- a-SiO$_{2}$ slab with 4.1 surface OH per nm², reaction O-H* + RuO4 → O-RuO3(OH)* at a full inhibitor layer of butyltrihydroxysilane (bound by Si(nBu)(OH)3 + H* → SiC4H11O2* + H2O; 2.8 per nm²), less one molecule per cell,, 1.45 nm² cell: HSE06-D3(BJ)//r2SCAN+rVV10 (remark: not checked against measurements; one patch of a glass that a learned potential made; the slab has a lower form) transition-state energy (relative to the separated reactants) 0.81 eV, activation barrier (from the adsorbed state) 1.48 eV, shift of the transition-state energy by the inhibitor (inhibited less uninhibited surface, each at its best site) 0.01 eV, reaction energy (from the separated reactants to the adsorbed products) 0.59 eV
- hydroxylated anatase TiO$_{2}$(001) with 4.7 terminal OH/nm², reaction O-H* + SiCl4 → O-SiCl3* + HCl (first ligand exchange), 1.28 nm² cell: ωB97M-V//r2SCAN+rVV10 (remark: r2SCAN+rVV10 missed its lab check on barriers; a lower path may exist; the saddle covers only part of the step) transition-state energy (relative to the separated reactants) 0.17 eV, reverse barrier (from the adsorbed products) 1.02 eV
- Si$_{36}$N$_{22}$C$_{28}$H$_{54}$ model of a-SiCN:H at 39 at% H, reaction Si-H + CH3OH → Si-OCH3 + H2 of one molecule with one Si-H bond, at one 1.5 Å bond picked as typical, with the attacked Si bonded to 1 H, 1 N and 2 C, and the leaving H to 1 Si: r2SCAN on r2SCAN+rVV10 geometries (remark: barely checked against measurements; the glass is a bond-switching model; probably about 0.2 eV too low, to judge by coupled cluster on molecules) transition-state energy (relative to the free gas and the empty glass) 1.75 eV, activation barrier (from the molecule's lowest state beside the bond) 2.04 eV
- a-Al$_{2}$O$_{3}$ slab with 7.2 surface OH per nm², reaction O-[C3H7Cl2Si]* + MoO2Cl2 → O-MoOCl2(O[C3H7Cl2Si])* at a full inhibitor layer of trichloro(propyl)silane (bound by Si(nPr)Cl3 + H* → SiC3H7Cl2* + HCl; 2.7 per nm²), less one molecule per cell,, 1.11 nm² cell: rev-vdW-DF2//r2SCAN+rVV10 (remark: not checked against measurements; from a constrained structure, not a true saddle; one patch of a glass that a learned potential made; the slab has a lower form) transition-state energy (relative to the separated reactants) 0.05 eV, activation barrier (from the adsorbed state) 0.97 eV
- bare W(110), reaction HfCl4 → HfCl3* + Cl* at a full inhibitor layer of HCOOH (bound by HCOOH → CHO2* + ½ H2; 7.4 per nm²), 1.48 nm² cell: rev-vdW-DF2//r2SCAN+rVV10 (remark: not checked against measurements; the inhibitors move aside, over an unknown barrier) transition-state energy (relative to the separated reactants) -0.14 eV, activation barrier (from the adsorbed state) 1.29 eV, shift of the transition-state energy by the inhibitor (inhibited less uninhibited surface, each at its best site) 2.48 eV, reaction energy (from the separated reactants to the adsorbed products) -0.83 eV
- amorphous InGaZnO4 with 6.9 OH per nm², reaction O-H* + Ru(EtCp)2 → O-Ru(EtCp)* + EtCpH (Ru(EtCp)2 = bis(ethylcyclopentadienyl)ruthenium) at a full inhibitor layer of butanethiol (bound by BuSH + OH* → C4H9S* + H2O; 5.2 per nm²), 1.16 nm² cell: optB88-vdW//r2SCAN+rVV10 (remark: not checked against measurements; from a constrained structure, not a true saddle; one patch of a glass that a learned potential made; the slab has a lower form) transition-state energy (relative to the separated reactants) 4.87 eV, activation barrier (from the adsorbed state) 5.84 eV, shift of the transition-state energy by the inhibitor (inhibited less uninhibited surface, each at its best site) 4.55 eV
- bare TiN(100), reaction [C5H4N]* + MoCl5 → Cl* + [C5H4N]MoCl4* at a full inhibitor layer of pyridine (bound by pyridine → C5H4N* + ½ H2; 4.5 per nm²), 1.78 nm² cell: r2SCAN+rVV10 (remark: not checked against measurements; a structure isn't fully relaxed; from a constrained structure, not a true saddle) transition-state energy (relative to the separated reactants) 1.12 eV
- Cu (111), bare, reaction HfCp(NMe2)3 → Hf(C5H5)(NMe2)2* + NMe2* (HfCp(NMe2)3 = (cyclopentadienyl)tris(dimethylamido)hafnium) at a full inhibitor layer of 1,3-dimethylimidazol-2-ylidene (bound by IMe → C5H7N2* + ½ H2; 3.4 per nm²), less one molecule per cell,, 1.48 nm² cell: optB88-vdW//r2SCAN+rVV10 (remark: not checked against measurements; the inhibitors move aside, over an unknown barrier) transition-state energy (relative to the separated reactants) 1.85 eV, activation barrier (from the adsorbed state) 2.97 eV, shift of the transition-state energy by the inhibitor (inhibited less uninhibited surface, each at its best site) 2.25 eV, reaction energy (from the separated reactants to the adsorbed products) 1.35 eV